compound	case	functional	remark	net unpaired spin on all aluminum atoms combined [electrons]	net unpaired spin on all fluorine atoms combined [electrons]	net unpaired spin on all germanium atoms combined [electrons]	net unpaired spin on all oxygen atoms combined [electrons]
alpha-aluminum oxide	Ge–F complex (Ge_Al–F_O), charge +1, spin 1/2, about C1 symmetry	PBEsol on HSE06 geometries	this charge is never the stable one	0.02	0.09	0.41	0.48